* In5Te [Cmmm]: DFT (r2SCAN) interband part of Im ε(ω) at a photon energy of 3 eV 11, interband part of Im ε(ω) at a photon energy of 5 eV 2.7